Computed values

When PdMnS4 in Imma, no. 74 is calculated with r2SCAN meta-GGA, the number of 3d electrons per manganese atom in filled states is 5.2, the occupied Mn 3d band center relative to the valence band maximum is -3.50 eV, the number of 4d electrons per palladium atom in filled states is 8.5, the occupied Pd 4d band center relative to the valence band maximum is -4.21 eV, the number of 3p electrons per sulfur atom in filled states is 4.5 and the occupied S 3p band center relative to the valence band maximum is -3.12 eV.
When SrAlGeH in P3m1 is calculated with r2SCAN meta-GGA, the number of 1s electrons per hydrogen atom in filled states is 1.3 and the occupied H 1s band center relative to the valence band maximum is -4.77 eV.
We ran r2SCAN meta-GGA on La2IrAuZn4 in Amm2 and found that its number of 5d electrons per gold atom in filled states is 9.6, its EF-referenced center of mass of the occupied Au 5d partial DOS is -5.33 eV, its number of 3d electrons per zinc atom in filled states is 10 and its EF-referenced center of mass of the occupied Zn 3d partial DOS is -7.31 eV.
We ran r2SCAN+rVV10 on Ba5Te4S in Immm and found that its number of 3p electrons per sulfur atom in filled states is 5.5 and its occupied S 3p band center relative to the valence band maximum is -1.29 eV.
We ran r2SCAN meta-GGA on AuCuV4C2 in P-6m2, no. 187 and found that its number of 3d electrons per vanadium atom in filled states is 3.9, its EF-referenced center of mass of the occupied V 3d partial DOS is -2.52 eV, its number of 3d electrons per copper atom in filled states is 9.7, its EF-referenced center of mass of the occupied Cu 3d partial DOS is -3.03 eV, its number of 5d electrons per gold atom in filled states is 9.6 and its EF-referenced center of mass of the occupied Au 5d partial DOS is -5.04 eV.
We ran r2SCAN meta-GGA on Ru2PdCsO8 in C2/m, no. 12 and found that its number of 2p electrons per oxygen atom in filled states is 4.7 and its occupied O 2p band center relative to the valence band maximum is -4.52 eV.
We ran r2SCAN meta-GGA on ordered Hf0.5Ti0.5Ge2 in Amm2, no. 38 and found that its number of 5d electrons per hafnium atom in filled states is 3.3, its EF-referenced center of mass of the occupied Hf 5d partial DOS is -3.29 eV, its number of 3d electrons per titanium atom in filled states is 3.0, its EF-referenced center of mass of the occupied Ti 3d partial DOS is -2.32 eV, its number of 4s electrons per germanium atom in filled states is 1.4 and its EF-referenced center of mass of the occupied Ge 4s partial DOS is -9.29 eV.
When Tl3Ca2PaSe6 in C2/m is calculated with r2SCAN+rVV10, the number of 6s electrons per thallium atom in filled states is 1.9, the occupied Tl 6s band center relative to the valence band maximum is -4.30 eV, the number of 6p electrons per thallium atom in filled states is 1.0, the number of 6d electrons per protactinium atom in filled states is 2.8, the number of 5f electrons per protactinium atom in filled states is 1.7 and the occupied Pa 5f band center relative to the valence band maximum is -1.24 eV.